r2SCAN meta-GGA gives decohesion between adjacent (111) planes in CoSi2 (Fm-3m, cubic) (CaF2-type, interlayer spacing 1.53 Å at the cut, Si termination on both faces) (remark: not checked against measurements) a relaxed work of separation W_sep in the 1×1 surface cell (both surfaces combined) of 3.35 J m-2, an unrelaxed cleavage energy (total for both faces) of 3.46 J m-2, a theoretical cohesive strength for rigid-block separation of 31.5 GPa, an opening δ at σ_max of 0.45 angstrom and an unrelaxed work of separation per bond broken of 0.53 eV.

rev-vdW-DF2//r2SCAN+rVV10 predicts that the reaction Al(C2H5)* + 2 F* → AlF2(C2H5)(g) at the added Al atom (originally bonded to 5 F) on α-AlF3(01-12) with an added AlF3 monomer (1.92 nm² surface cell) (remark: not checked against measurements) has a desorption energy of the volatile etch product of 2.80 eV.

rev-vdW-DF2 gives the dissociation of adsorbed SiI2N(C(CH3)(NCH(CH3)2))(CH(CH3)2) into adsorbed iPr-amd and adsorbed SiI2 on Co/Si-terminated CoSi(100) (iPr-amd: N,N'-diisopropylacetamidinate) (remark: the barrier may be too low, as DFT didn't follow the whole path) a d_TS(N-Si), breaking bond of 3.03 angstrom, a magnitude of the TS imaginary frequency with the slab atoms held fixed of 30 cm^-1, a q_Bader(ads) at the TS of -0.62 e and a ZPVE correction to the forward barrier height of -0.03 eV.

r2SCAN meta-GGA gives a vacancy–H defect pair (V_Al–H_i) in α-Al2O3 (charge -2, C1 symmetry, local vibrational mode: the highest of 3, mainly a stretch of O-H) a v = 0 → 1 transition wavenumber in this mode's one-dimensional anharmonic potential of 3161 cm^-1, an anharmonic wavenumber of the first overtone of 6084 cm^-1, an anharmonically corrected fundamental band position after H-to-D exchange of 2347 cm^-1, an anharmonic isotopic frequency ratio ν_H/ν_D of 1.347 and a relative frequency shift due to anharmonicity Δν_anh/ν_harm of -6.5 %.

HSE06 on r2SCAN geometries gives a Ga atom (bonded to 4 O; to 5 O without the defect; 2.13 Å from the defect) at an O vacancy (charge 0; the missing O was bonded to 2 In and 2 Ga; nearest metals In at 2.1 Å, In at 2.1 Å, Ga at 2.1 Å, Ga at 2.4 Å and In at 3.5 Å) in amorphous oxide with a metal composition of In:Ga:Zn = 3:2:1 (remark: such values missed their lab check; a learned potential made the glass) a gallium-71 quadrupolar coupling C_Q of 10.6 MHz.

r2SCAN+rVV10 with PBEsol's Born charges and ε∞ predicts that rutile-structured TiO2 with 2 aluminum substituted for titanium and 1 missing oxygen atom per 8 formula units (lowest arrangement found, (101) film strained 50% of the way to the lattice of IrO2, space group P1, the ideal rutile cell's axes, single domain at 0 K and fixed strain) (remark: this method missed its lab check; undoped rutile TiO2 comes out much too soft) has an average static permittivity ⟨ε_s⟩ of 42.6, a static out-of-plane permittivity of 59.5, a static ε_r (E ∥ a) of 30.1, a static dielectric constant along b of 29.2 and a static ε_r along c of 68.4.

r2SCAN+rVV10//rev-vdW-DF2 gives the reaction CH3CH2OH* + Cl* → CH3CH2O* + HCl* on Cu(111) (remark: the same calculation in rev-vdW-DF2 missed its lab check; a lower minimum lies just before the saddle) an activation barrier from reactants adsorbed at infinite separation of 1.19 eV.

RPBE gives F bound to a monovacancy in Co (Fm-3m, cubic) (FM, with equilibrium vacancies, at 1 bar F2, compound formation neglected) (remark: not checked against measurements) a log10 of the fluorine solubility (atoms per host atom) at 100 °C of -13.5, a log10 of the fluorine solubility (atoms per host atom) at 400 °C of -8.6 and a log10 of the fluorine solubility (atoms per host atom) at 800 °C of -6.3.